| Formula | System | Functional | Remark | ΔE$_{onset}$ (O K-edge XAS, relative to the same atom without the defect) [eV] | Shift of the intensity-weighted mean energy of the O K-edge absorption vs. the same atom with the defect absent [eV] |
|---|---|---|---|---|---|
| underdense amorphous InGaZnO$_4$ of density 4.75 g/cm³ | O atom (neighbours Ga at 1.84 Å (which has 4 O), In at 2.09 Å (4 O), In at 2.14 Å (5 O); 2.75 Å from the defect) at an O vacancy (charge +2; the missing O was bonded to 2 In and 1 Ga; nearest metals In at 2.1 Å, In at 2.3 Å, Ga at 2.7 Å, Ga at 3.3 Å and Ga at 3.9 Å) | LAK with a full core hole on r2SCAN geometries | such values missed their lab check; a learned potential made the glass | -0.47 | -0.17 |
| amorphous 2:1:3 indium-gallium-zinc oxide | O atom (neighbours Zn at 1.87 Å (which has 3 O), Zn at 1.98 Å (4 O), Zn at 2.04 Å (4 O), Zn at 2.07 Å (5 O); 2.93 Å from the defect) at an O vacancy (charge +2; the missing O was bonded to 2 Ga and 1 Zn; nearest metals Ga at 1.4 Å, Zn at 2.2 Å, Ga at 2.5 Å, Zn at 2.7 Å and Zn at 2.8 Å) | r2SCAN with half a core hole | such values missed their lab check; a learned potential made the glass; includes a lasting rearrangement of the glass | 0.08 | -0.33 |